Computed values

PBEsol (partly with r2SCAN force constants) + T-matrix and Boltzmann transport run on 4H-SiC, platinum substitutional on carbon, polytype 4H, quasicubic carbon lattice site, 1×10^20 charge-neutral defects per cm³ (remark: the same calculation in r2SCAN missed its lab check; from a small supercell, whose images affect the defect strongly) finished: in-plane (⊥ c) lattice thermal conductivity at room temperature = 108 W/m·K, phonon thermal conductivity parallel to the c-axis at room temperature = 99.9 W/m·K